Simulation summary

tetragonal Au$_2$BGaS$_4$ (space group I$\bar{4}$, tetragonal) | r2SCAN+D4 (remark: doubtful) | average high-frequency dielectric constant 8.982 | n$_∞$ (orientational average) 2.997
tetragonal HgMg$_2$Te$_4$Zn (space group I$\bar{4}$2m, tetragonal) | GGA-PBEsol (remark: doubtful) | average high-frequency dielectric constant 8.185 | n$_∞$ (orientational average) 2.861
rhombohedral Hg$_2$Mg$_2$S$_5$Zn (space group R3m, rhombohedral) | GGA-PBEsol (remark: doubtful) | average high-frequency dielectric constant 6.679 | average κ$_L$ at 300 K 2.585 W/(m·K) | κ$_L$ perpendicular to c at 300 K 3.377 W/(m·K) | c-axis lattice thermal conductivity at 300 K 1.002 W/(m·K) | directionally averaged lattice thermal conductivity at 300 K without isotope scattering 2.635 W/(m·K) | n$_∞$ (orientational average) 2.584
monoclinic magnesium metaniobate (MgNb$_2$O$_6$) (space group P2$_1$/c, monoclinic) | r2SCAN+D3(BJ) | average high-frequency dielectric constant 4.698 | n$_∞$ (orientational average) 2.168
tetragonal CsK$_2$RbS$_2$ (space group P4mm, tetragonal) | r2SCAN meta-GGA | average high-frequency dielectric constant 3.267 | n$_∞$ (orientational average) 1.808 | optical anisotropy Δn (n$_e$ − n$_o$) 0.040
MgCd3Se2Te2 (space group Amm2) | HLE16 | average high-frequency dielectric constant 5.183 | n$_∞$ (orientational average) 2.276
FrNa3I4 (space group Cmmm) | r2SCAN+D3(BJ)-ATM | average high-frequency dielectric constant 3.090 | n$_∞$ (orientational average) 1.758
orthorhombic BaBr$_2$I$_2$Sr (space group Imma, orthorhombic) | r2SCAN meta-GGA | average high-frequency dielectric constant 3.725 | n$_∞$ (orientational average) 1.930
tetragonal O$_5$PTa (space group P4/nmm, tetragonal) | r2SCAN meta-GGA | average high-frequency dielectric constant 3.716 | n$_∞$ (orientational average) 1.928 | optical anisotropy Δn (n$_e$ − n$_o$) 0.053
cubic F$_6$GaLiRb$_2$ (space group Fm$\bar{3}$m, cubic) | DFT-LDA | average high-frequency dielectric constant 2.299 | n$_∞$ (orientational average) 1.516 | optical anisotropy Δn (n$_e$ − n$_o$) 0.000
CuInGeS4 (space group I-4) | GGA-PBEsol (remark: doubtful) | average high-frequency dielectric constant 7.889 | average κ$_L$ at 300 K 7.156 W/(m·K) | κ$_L$ perpendicular to c at 300 K 6.181 W/(m·K) | c-axis lattice thermal conductivity at 300 K 9.104 W/(m·K) | directionally averaged lattice thermal conductivity at 300 K without isotope scattering 7.237 W/(m·K) | n$_∞$ (orientational average) 2.809
rhombohedral Ag$_3$C$_6$LiNa$_2$ (space group R32, rhombohedral) | r2SCAN+D3(BJ)-ATM | average high-frequency dielectric constant 3.578 | n$_∞$ (orientational average) 1.892 | optical anisotropy Δn (n$_e$ − n$_o$) 0.465